First-principles data

## hydroxylated m-HfO2(-111) with 2.3 terminal and 2.3 bridging OH per nm², reaction O-H* + GeBr4 → O-GeBr3* + HBr (first ligand exchange), 1.31 nm² supercell
rev-vdW-DF2//r²SCAN+rVV10 results
remark: not checked against measurements
reaction energy from separated reactants to separated products at the most favorable site found: -0.41 eV

## 3C-carborundum, iron substituting for silicon (Fe_Si), 3C polytype, charge +2, spin 1, about Td symmetry, nucleus: Si with 4 C at 1.87 to 1.92 Å, 3.11 Å from the atom with the most spin, mean of 12 alike
HSE06 results
remark: may be spin-contaminated; the isotropic part lacks core polarization
eigenvalue of A(²⁹Si) closest to zero: -12.6 MHz
median-magnitude eigenvalue of A(²⁹Si): -13.2 MHz
largest-magnitude principal value of the ²⁹Si hyperfine tensor: -16.5 MHz

## reaction Ru(CH2CHCHCH2)(PhEt)* → Ru(CH2CHCHCH)(PhEt)* + H* on Ru(0001) precovered with 7.5 O per nm², 1.59 nm² cell, PhEt: ethylbenzene
harmonic transition-state theory on optB88-vdW//rev-vdW-DF2 results
remark: the same calculation in rev-vdW-DF2 missed its lab check on clean surfaces' barriers; an adsorbate's ring lies on the surface, and has nearly left its metal; an adsorbed state may be short-lived; the barrier may be far too high, as the path may not begin at the reactant's lowest pose; may be too fast, as any rise to the separated fragments isn't counted
log10 of the forward rate constant in s⁻¹ at 200 °C: 4.5
log10 of the forward rate constant in s⁻¹ at 300 °C: 5.9
log10 of the forward rate constant in s⁻¹ at 400 °C: 7.0

## amorphous In-Zn-O with In:Zn = 1:2, O atom (neighbours Zn at 1.96 Å (which has 4 O), Zn at 2.09 Å (4 O), Zn at 2.10 Å (4 O), In at 2.21 Å (5 O); 3.03 Å from the defect) at an O vacancy (charge +2; the missing O was bonded to 4 Zn; nearest metals Zn at 2.0 Å, Zn at 2.4 Å, Zn at 2.8 Å, Zn at 2.8 Å and Zn at 3.1 Å), 1 eV smearing, energy calibration from the experimental ZnO peak position
LAK with a full core hole on r²SCAN geometries results
remark: not checked against measurements; a learned potential made the glass; includes a lasting rearrangement of the glass
X-ray absorption cross-section σ at O K-edge peak 1 of 4: 1.09 Mb
O K-edge XAS peak cross-section (peak 2 of 4): 0.75 Mb
O K-edge XANES intensity at the top of peak 3 of 4 (as a cross section): 0.42 Mb
O K-edge absorption cross section at the 4th of 4 peaks: 0.43 Mb

## bixbyite diindium trioxide in No. 206, fluorine at an interstitial site (F_i), C1-symmetric defect with net charge 0
r2SCAN results
mean F–In distance (defect F to 2 In neighbours): 2.151 Å
net integrated spin magnetization: 1 μ_B

## perovskite-type BaTiO3 in which sodium replaces 2 of the barium atoms and tantalum replaces 2 of the titanium atoms in 8 formula units, one SQS configuration, stress-free cell, SG Cm, axes ordered a ≤ b ≤ c (pseudocubic), single domain, 0 K, fixed strain
r²SCAN+rVV10 with PBEsol's Born charges and ε∞ results
remark: this method missed its lab check; seems to include a switch that may be irreversible; the cell is polar, so this may be a frozen ferroelectric's response; its force constants are noisier than usual
induced dipole moment per unit volume at 1 MV/cm along the dielectrically softer sense of b: 30.20 μC/cm²
charged energy density for a b-axis field of 1 MV/cm with the dielectrically softer polarity: 7.06 J/cm³

## diamond-cubic Ge in Fd-3m, C on Ge's site next to a vacancy of Ge, in its lowest form at each charge
r2SCAN results
relaxation volume at charge -2, Fermi level at the top of the valence band: -31.8 Å3
V_rel (q = -2, E_F = CBM): -46.7 Å3
lower bound over defect orientations of the formation energy change per unit tensile biaxial strain in the (001) plane, charge -2, Fermi level at VBM: 164 meV/%
biaxial strain coefficient of the defect formation energy ((001) plane, tensile positive), highest value over all orientations, charge state -2, Fermi energy at the valence-band edge: 229 meV/%
rate of change of the formation energy with uniaxial-stress tensile strain along [110], q = -2, Fermi energy at the valence band edge, lowest value over orientations: 49 meV/%
maximum strain derivative of the defect formation energy over orientations, uniaxial tension along [110], charge state -2, Fermi level at the VBM: 175 meV/%

## boron monophosphide in No. 216, under (111)[1-10] shear, all other stress components relaxed
r2SCAN results
interatomic distance of the most elongated B-P neighbor pair at 17.5% applied shear strain: 2.002 Å
interatomic distance of the most elongated B-P neighbor pair at 21% applied shear strain: 2.019 Å
interatomic distance of the most elongated B-P neighbor pair at 24.5% applied shear strain: 2.038 Å
interatomic distance of the most elongated B-P neighbor pair at 28% applied shear strain: 2.060 Å
interatomic distance of the most elongated B-P neighbor pair at 31.5% applied shear strain: 2.095 Å
interatomic distance of the most elongated B-P neighbor pair at 35% applied shear strain: 2.138 Å

## OOH* on N(CH3)2-precovered Mo(110), 4.5 N(CH3)2 nm⁻², surface cell area 1.12 nm²
rev-vdW-DF2 results
remark: this method missed its lab check on clean surfaces
formation energy referenced to gas-phase H2O and H2: 3.56 eV

## O vacancy in the interfacial region of orthorhombic HfO2(100) on amorphous SiO2, 5.0 Å into the amorphous SiO2 from interface 1, total charge 0, reaction: Si-Si + H2O → Si-OH + H-Si
r²SCAN+rVV10 results
remark: one path at one site in one model; may include a change elsewhere in the stack; not checked against measurements
E_TS relative to neutral site + H2O(g): 0.68 eV

## Si(100)-(2×1), with one H on each dimer atom, reaction Si-H* + P(NMe2)3 → Si-P(NMe2)2* + HNMe2 (ligand exchange on a hydrogen-ended surface), 1.18 nm² cell
RPBE//r²SCAN+rVV10 results
remark: not checked against measurements
barrier height ΔE‡ referenced to the adsorbed reactant state: 1.37 eV
ΔE‡ relative to separated reactants: 1.69 eV
effective barrier with desorption included (largest climb from any state to a later one along the reaction path): 1.69 eV

## zinc-blende gallium monoarsenide, iridium substituting for gallium (Ir_Ga), charge 0, spin 1, about Cs symmetry, nucleus: As with 1 Ir at 2.41 Å and 3 Ga at 2.46 to 2.47 Å, 2.41 Å from the atom with the most spin
DD-PBE0 on HSE06 geometries results
remark: the ground state is unsure
eQV_zz/h at the ⁷⁵As nucleus: -16.5 MHz
local spin population from Voronoi analysis: 0.156 electrons